Computed values

PBE predicts that HoPt<sub>2</sub>Ge<sub>2</sub> in P4/nmm has a density ρ of 12.48 g/cc, a decomposition energy (negative if stable) of 24 meV/atom and a Fermi-level density of states of 0.60 per eV per atom.
r2SCAN predicts that Cs<sub>2</sub>NaLaAs<sub>2</sub> in P-4m2 has a density ρ of 4.32 g/cc, a decomposition energy (negative if stable) of -20 meV/atom and a cohesive energy per atom of 2.96 eV atom⁻¹.
r2SCAN+rVV10 gives NbGeSb in P4/nmm a density ρ of 8.39 g/cc, a decomposition energy (negative if stable) of -50 meV/atom, a cohesive energy per atom of 4.95 eV atom⁻¹ and a Fermi-level density of states of 0.22 per eV per atom.
r2SCAN+rVV10 gives CsLi<sub>2</sub>Br<sub>3</sub> in Cmc2<sub>1</sub> a density ρ of 3.57 g/cc, a decomposition energy (negative if stable) of 7 meV/atom and a cohesive energy per atom of 3.25 eV atom⁻¹.
PBE gives Cs2Rb7I9 in Fmmm a density ρ of 2.18 g/cc, a decomposition energy (negative if stable) of 52 meV/atom and a cohesive energy per atom of 2.51 eV atom⁻¹.
r2SCAN predicts that Cs<sub>2</sub>CoO<sub>3</sub> in Cmcm has a density ρ of 4.62 g/cc, a decomposition energy (negative if stable) of 19 meV/atom and a cohesive energy per atom of 3.89 eV atom⁻¹.
r2SCAN+rVV10 gives Na<sub>3</sub>Mg<sub>2</sub>PCl<sub>4</sub> in R-3m a density ρ of 2.14 g/cc, a decomposition energy (negative if stable) of 16 meV/atom and a cohesive energy per atom of 3.39 eV atom⁻¹.
r2SCAN+rVV10 predicts that CuMgScS3 in R3m has a density ρ of 3.52 g/cc, a decomposition energy (negative if stable) of 52 meV/atom and a cohesive energy per atom of 4.75 eV atom⁻¹.
HSE06 predicts that NaCl-type tin selenide has a density ρ of 6.06 g/cc and a decomposition energy (negative if stable) of 40 meV/atom. In the lab, SnSe (Pnma) shows a density of 6.179 g/cm³.
r2SCAN+rVV10 predicts that B<sub>2</sub>O<sub>3</sub> (boron oxide) in Cmcm has a density ρ of 2.44 g/cc, a decomposition energy (negative if stable) of 45 meV/atom and a cohesive energy per atom of 6.77 eV atom⁻¹. When B2O3 (amorphous) is measured, the density is 1.85 g/cm³ (glass). When B2O3 (phase not stated) is measured, the cohesive energy is 3145.7 kJ/mol (298.15 K, enthalpy of atomisation at 298 K).
r2SCAN gives Dy<sub>2</sub>MgRh in Fm-3m a density ρ of 8.36 g/cc, a decomposition energy (negative if stable) of 139 meV/atom and a Fermi-level density of states of 0.64 per eV per atom.
r2SCAN+rVV10 gives SnAs<sub>2</sub>Te<sub>4</sub> in R-3m a density ρ of 6.32 g/cc, a decomposition energy (negative if stable) of 26 meV/atom, a cohesive energy per atom of 2.86 eV atom⁻¹ and a Fermi-level density of states of 0.07 per eV per atom.
PBE predicts that GaCr<sub>4</sub>Se<sub>8</sub> in Imm2 has a density ρ of 5.30 g/cc, a cohesive energy per atom of 3.62 eV atom⁻¹ and a Fermi-level density of states of 0.52 per eV per atom.
r2SCAN predicts that LaPtBeH in P4/nmm has a density ρ of 8.81 g/cc, a cohesive energy per atom of 4.74 eV atom⁻¹ and a Fermi-level density of states of 0.348 per eV per atom.
r2SCAN gives KPtF<sub>3</sub> in Pm-3m a density ρ of 5.90 g/cc, a decomposition energy (negative if stable) of 361 meV/atom and a cohesive energy per atom of 3.62 eV atom⁻¹.
r2SCAN predicts that CaWO4 in I41/a has a density ρ of 6.14 g/cc, a decomposition energy (negative if stable) of -135 meV/atom and a cohesive energy per atom of 6.44 eV atom⁻¹. In the lab, it shows a density of 6.115 g/cm³ (scheelite, single crystal, calculated from unit cell).
r2SCAN predicts that Ba2AlRuO6 in Fm-3m has a density ρ of 6.73 g/cc and a decomposition energy (negative if stable) of 9 meV/atom.
r2SCAN gives CaMgRh<sub>2</sub>B<sub>2</sub> in P-3m1 a density ρ of 5.27 g/cc, a decomposition energy (negative if stable) of 200 meV/atom, a cohesive energy per atom of 4.91 eV atom⁻¹ and a Fermi-level density of states of 0.49 per eV per atom.
r2SCAN gives K<sub>2</sub>Li<sub>3</sub>FeS<sub>4</sub> in C222 a density ρ of 2.25 g/cc, a decomposition energy (negative if stable) of -16 meV/atom and a cohesive energy per atom of 3.62 eV atom⁻¹.
r2SCAN gives SiHS in Fdd2 (ISPIN = 1) a density ρ of 1.65 g/cc and a cohesive energy per atom of 3.66 eV atom⁻¹.
r2SCAN predicts that HfNiAl in P-62m has a density ρ of 9.48 g/cc, a decomposition energy (negative if stable) of -66 meV/atom, a cohesive energy per atom of 5.54 eV atom⁻¹ and a Fermi-level density of states of 0.30 per eV per atom.
r2SCAN predicts that CsCdP in P-6m2 has a density ρ of 4.67 g/cc, a decomposition energy (negative if stable) of 11 meV/atom and a cohesive energy per atom of 2.17 eV atom⁻¹.
r2SCAN gives NaLi<sub>4</sub>NbO<sub>5</sub> in P-1 a density ρ of 3.32 g/cc, a decomposition energy (negative if stable) of 14 meV/atom and a cohesive energy per atom of 4.95 eV atom⁻¹.
r2SCAN gives RhIrO<sub>4</sub> in P2<sub>1</sub>/c a density ρ of 9.47 g/cc, a decomposition energy (negative if stable) of 6 meV/atom, a cohesive energy per atom of 4.96 eV atom⁻¹ and a Fermi-level density of states of 0.53 per eV per atom.